Simulation summary

Task: estimate the r2SCAN+rVV10 result for Cl8 H2 Tl1 U1 [P-1, triclinic].
Answer: site moments (U) 1.09 μB

Task: estimate the r2SCAN result for Bi4 Mg4 Pd5 [R3m, rhombohedral].
Answer: interband ε2 (0.5 eV) 61, interband ε2 (0.75 eV) 22, interband ε2 (1 eV) 13, interband ε2 (1.25 eV) 13, interband ε2 (1.5 eV) 9.6 and interband ε2 (2 eV) 8.3